{"formula": "amorphous InGaZnO4 with a low mass density of 5.24 g cm⁻³", "case": "In atom (bonded to 5 O; 3.74 Å from the defect) at an O vacancy with one H 2.3 Å away (charge +1; as H on metal; the missing O was bonded to 1 In, 1 Ga and 1 Zn; the metals nearest to the vacant site are In at 2.1 Å, Zn at 2.4 Å, Ga at 3.3 Å, In at 3.5 Å and Zn at 3.7 Å)", "xc": "DFT-r2SCAN", "remark": "not checked against measurements; a learned potential made the glass; includes a lasting rearrangement of the glass; without the cell's charged background, about 0.2 eV higher per unit of positive charge; with the core hole its sign may differ", "initial-state contribution to the In 1s binding energy shift from the average over In atoms in the defect-free film [eV]": -0.51, "initial-state indium 1s core-electron binding energy minus that of the same atom without the defect [eV]": -0.23}
{"formula": "amorphous form of In2O3", "case": "In atom (bonded to 4 O; to 5 O without the defect; 2.49 Å from the defect) at an O vacancy (charge 0; the missing O was bonded to 3 In; nearest metals In at 1.9 Å, In at 2.0 Å, In at 2.3 Å, In at 2.5 Å and In at 3.4 Å)", "xc": "DFT-r2SCAN", "remark": "not checked against measurements; a learned potential made the glass; it may ionize in a larger cell; includes a lasting rearrangement of the glass; with the core hole its sign may differ", "initial-state contribution to the In 1s binding energy shift from the average over In atoms in the defect-free film [eV]": 0.17, "initial-state indium 1s core-electron binding energy minus that of the same atom without the defect [eV]": 0.38}
{"formula": "amorphous In-Zn oxide (In:Zn = 1:1)", "case": "In atom (bonded to 4 O; 3.90 Å from the defect) at an O vacancy holding two H (charge 0; as two H on metals; the missing O was bonded to 3 In; nearest metals In at 1.9 Å, In at 2.3 Å, In at 2.4 Å, Zn at 3.2 Å and Zn at 3.3 Å)", "xc": "DFT-r2SCAN", "remark": "not checked against measurements; a learned potential made the glass; includes a lasting rearrangement of the glass; with the core hole its sign may differ", "initial-state contribution to the In 1s binding energy shift from the average over In atoms in the defect-free film [eV]": 0.32, "initial-state indium 1s core-electron binding energy minus that of the same atom without the defect [eV]": -0.16}
{"formula": "amorphous indium-zinc oxide (2:1 In:Zn)", "case": "In atom (with a share of the trapped electrons; neighbours O at 2.11, 2.17 and 2.18 Å; nearest metal In at 2.99 Å; 1.66 Å from the defect) at an O vacancy (charge 0; the missing O was bonded to 4 In; nearest metals In at 1.7 Å, In at 2.4 Å, In at 2.5 Å, In at 2.8 Å and Zn at 3.7 Å)", "xc": "DFT-r2SCAN", "remark": "not checked against measurements; a learned potential made the glass; includes a lasting rearrangement of the glass; with the core hole its sign may differ", "initial-state contribution to the In 1s binding energy shift from the average over In atoms in the defect-free film [eV]": 0.46, "initial-state indium 1s core-electron binding energy minus that of the same atom without the defect [eV]": 0.70}